Calculated properties

Crystal; Case; Functional; Remark; Result
amorphous InZnO_x (In/Zn = 2/1); "In atom (bonded to 4 O; 3.79 Å from the defect) at an O vacancy (charge 0; the missing O was bonded to 3 In and 1 Zn; nearest metals In at 1.6 Å, In at 2.1 Å, In at 2.4 Å, Zn at 2.7 Å and In at 3.7 Å)"; r2SCAN; "such values missed their lab check, which had only other elements; a learned potential made the glass; it may ionize in a larger cell; the sign means little, as η is near 1"; "¹¹⁵In NQCC (C_Q) -252 MHz; asymmetry ηQ of the quadrupole coupling tensor 0.92"
amorphous InZnO_x (In/Zn = 5/1); In atom (bonded to 5 O at 2.05 to 2.20 Å), defect-free, quenched sample 3; HSE06 on r2SCAN geometries; "such values missed their lab check, which had only other elements; a learned potential made the glass; the sign means little, as η is near 1"; ¹¹⁵In NQCC (C_Q) 164 MHz
amorphous InZnO_x (In/Zn = 1/1); In atom (bonded to 5 O at 2.04 to 2.34 Å), defect-free, quenched sample 7; r2SCAN; "such values missed their lab check, which had only other elements; a learned potential made the glass"; "¹¹⁵In NQCC (C_Q) -347 MHz; asymmetry ηQ of the quadrupole coupling tensor 0.43"
amorphous In-Ga-Zn oxide (In:Ga:Zn = 3:1:1); "In atom (neighbours O at 2.01, 2.14, 2.15 and 2.28 Å; H at 1.75 Å; nearest metal Ga at 2.97 Å; 1.75 Å from the defect) at an O vacancy with one H 2.7 Å away (charge -1; as H on metal; the missing O was bonded to 4 In; the metals nearest to the vacant site are In at 1.9 Å, In at 2.3 Å, In at 2.6 Å, In at 2.7 Å and In at 2.8 Å)"; HSE06 on r2SCAN geometries; "such values missed their lab check, which had only other elements; a learned potential made the glass; it may ionize in a larger cell; metals trap two of the electrons, and in HSE06 such forms are almost never as stable as charge +1"; "¹¹⁵In NQCC (C_Q) -375 MHz; asymmetry ηQ of the quadrupole coupling tensor 0.16"
amorphous mixed oxide of indium, gallium and zinc in the atomic proportions 3:2:1; In atom (bonded to 6 O at 2.16 to 2.29 Å), defect-free, quenched sample 3; HSE06 on r2SCAN geometries; "such values missed their lab check, which had only other elements; a learned potential made the glass"; ¹¹⁵In NQCC (C_Q) -173 MHz